Computed values

## the reaction (CH3)2NNH2* → CH3N(CH2)NH2* + H* on Ir(111) precovered with 7.8 CO per nm², 1.03 nm² cell
rev-vdW-DF2 results
remark: this method missed its lab check on clean surfaces' barriers; the layer rearranges into a higher form than its reference, and a lower one may exist
barrier height from the adsorbed reactant to the transition state: 1.10 eV
change in transition-state energy from the clean surface, with both energies relative to the gas: 0.99 eV

## the reaction CHCHCCHC* → CHCHCCH* + C* on Rh(100)
r2SCAN+rVV10//rev-vdW-DF2 results
remark: the same calculation in rev-vdW-DF2 missed its lab check
barrier height from the adsorbed reactant to the transition state: 1.03 eV

## cleavage of SiIN(C(CH3)(NCH(CH3)2))(CH(CH3)2)* into N,N'-diisopropylacetamidinate (iPr-amd*) and SiI* on Ni/Si-terminated NiSi(010) in the b < a < c setting, iPr-amd: N,N'-diisopropylacetamidinate
r2SCAN+rVV10//rev-vdW-DF2 results
remark: the same calculation in rev-vdW-DF2 missed its lab check; the surface itself rearranges; only an estimate, as no saddle converged
barrier height from the adsorbed reactant to the transition state: 0.14 eV

## the reaction CoH(PF3)4* → CoH(PF3)3* + PF3* on Co/Si-terminated CoSi(100) precovered with 6.4 Cl per nm², 1.56 nm² cell
r2SCAN+rVV10//rev-vdW-DF2 results
remark: the same calculation in rev-vdW-DF2 missed its lab check on clean surfaces' barriers; the energy of spin polarization is rev-vdW-DF2's; the slab's lower magnetic state isn't used
barrier height from the adsorbed reactant to the transition state: 1.45 eV
ETS − E(gas-phase reactant): 0.85 eV

## the reaction CNH2* → CNH* + H* on Al-terminated NiAl(100)
r2SCAN+rVV10//rev-vdW-DF2 results
remark: the same calculation in rev-vdW-DF2 missed its lab check
barrier height from the adsorbed reactant to the transition state: 1.14 eV

## reaction N2H4* → 2 NH2* on Mo(321) precovered with 1.2 PhEt per nm², 1.67 nm² cell, PhEt: ethylbenzene
rev-vdW-DF2 results
remark: this method missed its lab check on clean surfaces' barriers
barrier height from the adsorbed reactant to the transition state: 0.15 eV
Ea of the reverse step, with the products adsorbed apart as the reference: 3.70 eV

## *(CH3)2NNH2 → *CH3N(CH2)NH2 + *H on C2H5*-precovered Ru(0001), 4.9 C2H5* nm⁻², 1.02 nm² of surface per periodic cell
r2SCAN+rVV10//rev-vdW-DF2 results
remark: the same calculation in rev-vdW-DF2 missed its lab check on clean surfaces' barriers; the layer has a lower arrangement that the search missed; the search may have missed a lower arrangement of the layer
barrier height from the adsorbed reactant to the transition state: 0.78 eV
change in transition-state energy from the clean surface, with both energies relative to the gas: 1.21 eV

## reaction Pt(CH3)3(Cp)* → Pt(CH3)2(Cp)* + CH3* on Si-terminated PtSi(011) (axes b < a < c) precovered with 3.8 CH3 per nm², 1.58 nm² of surface per periodic cell
rev-vdW-DF2 results
remark: this method missed its lab check on clean surfaces' barriers; the saddle is mainly another motion than the bond's breaking
barrier height from the adsorbed reactant to the transition state: 0.81 eV
ETS − E(gas-phase reactant): -0.76 eV

## reaction Cu(dmap)2* → Cu(CH3N(CH2)CH2CH(CH3)O)(dmap)* + H* on Al/Cu-terminated θ-CuAl2(101), dmap: 1-dimethylamino-2-propoxide
r2SCAN+rVV10//rev-vdW-DF2 results
remark: the same calculation in rev-vdW-DF2 missed its lab check; a bond is so stretched that an adsorbate may be little more than its pieces; it probably has a faster way to split
barrier height from the adsorbed reactant to the transition state: 2.05 eV

## the reaction Si3H8* → SiH3SiH2SiH2* + H* on Si-terminated Mo3Si(110) precovered with 3.7 N(CH3)2 per nm², 1.35 nm² cell
r2SCAN+rVV10//rev-vdW-DF2 results
remark: the same calculation in rev-vdW-DF2 missed its lab check on clean surfaces' barriers; the layer rearranges into a higher form than its reference, and a lower one may exist; an adsorbate has partly split; the search may have missed a lower arrangement of the layer
barrier height from the adsorbed reactant to the transition state: 0.24 eV

## the reaction SiBr2N(CH3)2* → N(CH3)2* + SiBr2* on Si-terminated Mo5Si3(110)
rev-vdW-DF2 results
remark: this method missed its lab check
barrier height from the adsorbed reactant to the transition state: 0.56 eV

## reaction Zr(MeCp)2* → Zr(MeCp)* + (MeCp)* on Si-terminated ZrSi2(021) (axes c < a < b)
rev-vdW-DF2 results
remark: this method missed its lab check; DFT didn't follow the whole path
barrier height from the adsorbed reactant to the transition state: 1.17 eV

## reaction CH2C(CH2)NC* → CH2CCH2* + CN* on Ni-terminated δ-Ni2Si(100) (axes b < a < c) precovered with 7.6 Si per nm², 1.05 nm² of surface per periodic cell
optB88-vdW//rev-vdW-DF2 results
remark: the same calculation in rev-vdW-DF2 missed its lab check on clean surfaces' barriers; the barrier may be too high, as the path starts above the reactants' lowest state
barrier height from the adsorbed reactant to the transition state: 1.32 eV
Ea of the reverse step, with the products adsorbed apart as the reference: 1.10 eV
change in transition-state energy from the clean surface, with both energies relative to the gas: 0.20 eV

## surface reaction CH3CH(CH2)OH_ads → CH3C(CH2)OH_ads + H_ads on single-crystal Pt(111)
rev-vdW-DF2 results
remark: this method missed its lab check
barrier height from the adsorbed reactant to the transition state: 0.32 eV

## CH3CCH(ads) → CH2CCH(ads) + H(ads) on CoSi2(110) with mixed Co/Si termination
rev-vdW-DF2 results
remark: this method missed its lab check
barrier height from the adsorbed reactant to the transition state: 1.16 eV
ETS − E(gas-phase reactant): -1.36 eV

## C–SiH bond scission in cyclo[CH(SiH)CHCHCHCH]* giving (Cp)* + SiH* on Si/Ti-terminated C54-TiSi2(131) (lattice axes a < b < c)
rev-vdW-DF2 results
remark: this method missed its lab check
barrier height from the adsorbed reactant to the transition state: 0.10 eV